{"formula": "tetragonal ZnBeGe2N4", "sg": "I-4", "xc": "r2SCAN", "average electron effective mass [m0]": 0.27}
{"formula": "triclinic LiEuAs2O7", "sg": "P1", "xc": "r2SCAN", "average electron effective mass [m0]": 14.00}
{"formula": "cubic LuInF6 (lutetium indium fluoride)", "sg": "Fm-3m", "xc": "r2SCAN", "average electron effective mass [m0]": 0.61}
{"formula": "rhombohedral Rb2ZnGeCl6", "sg": "R-3", "xc": "r2SCAN+rVV10", "average electron effective mass [m0]": 0.33}
{"formula": "Tl2ReF6", "sg": "P-3m1", "xc": "r2SCAN", "average electron effective mass [m0]": 19.00}
{"formula": "hexagonal RbCoCl3 (rubidium cobalt chloride)", "sg": "P63/mmc", "xc": "r2SCAN+U+rVV10", "average electron effective mass [m0]": 36.00}
{"formula": "tetragonal NiFe2O4 (nickel iron oxide)", "sg": "P4122", "xc": "r2SCAN+U", "average electron effective mass [m0]": 11.00}
{"formula": "C36H20N10O10Pb2", "sg": "P-1", "xc": "r2SCAN+rVV10", "average electron effective mass [m0]": 4.80}